formula & case & theory & remark & initial-state O 1s core-level binding energy shift relative to the O average in the defect-free film [eV] & initial-state O 1s core-level binding energy shift relative to the same atom in the defect-free structure [eV] \\
\hline
am-In2O3 & O atom (bonded to 3 In; 2.76 Å from the defect) at interstitial H (charge +1; as a hydroxyl; nearest metals In at 2.6 Å, In at 2.7 Å, In at 2.8 Å, In at 2.9 Å and In at 3.1 Å) & r²SCAN & not checked against measurements; a learned potential made the glass; without the cell's charged background, about 0.2 eV higher per unit of positive charge; with the core hole its sign may differ & -0.05 & 0.18 \\